Au1 Ba1 Sr1 (P3m1); r²SCAN+rVV10; unscreened plasma energy of free electrons: 3.03 eV; least unscreened plasma energy over polarisations: 2.83 eV; lowest plasmon: 3.43 eV; width of clear window above plasmon: 0.35 eV; plasmonic quality −ε1/ε2 at 633 nm: 1.1; sunlight absorbed by an opaque piece: 38 %
Mn2 Ni3 Rh3 (Pmmm); r2SCAN; magnetic moment: 0.00 μB/atom
Fr2UF7 (C2/c); r²SCAN+U shifted to the HSE06 gap; refractive index at 589 nm (at 10° from c): 1.62; refractive index at 589 nm (along b): 1.65; refractive index at 589 nm (at 21° from a): 1.66
Bi4 Sn1 Y5 (I4/m); r²SCAN+rVV10; resistivity times mean free path along worst axis: 38.7 ×10⁻¹⁶ Ω m²